Calculated properties

[GW (G0W0 from r²SCAN)] Ru₂SiZr in Fm3̄m: calculated direct gap E_g,dir = 0.920 eV
[DFT (LDA)] delafossite CuAlO2 in R-3m: calculated direct gap E_g,dir = 2.568 eV
[RS-DDH] RbNa2SbO4 in I-42m: calculated direct gap E_g,dir = 6.198 eV
[DFT (LDA)] AgAlS₄Si in I4̄: calculated direct gap E_g,dir = 2.832 eV
[DFT-PBEsol] CsIrTe₂ in R3̄m, uniaxial strain ∥ [0001]: +2.25%, transverse dimensions constant: calculated direct gap E_g,dir = 0.878 eV
[DFT-PBEsol] AlAs₂Ga₅P₄ in Pmm2: calculated direct gap E_g,dir = 1.249 eV
[DFT-PBEsol] Cl₂HfI₄K₂ in C2/m, uniaxial [001] strain of -1.2%: calculated direct gap E_g,dir = 2.021 eV
[DFT-r2SCAN] ordered Sn₀.₅Si₂.₅P₄ in Pm (remark: doubtful: the cells may differ in a second way, such as a distortion that only some of them made, so their differences needn't come from the stated change): calculated direct gap E_g,dir = 0.230 eV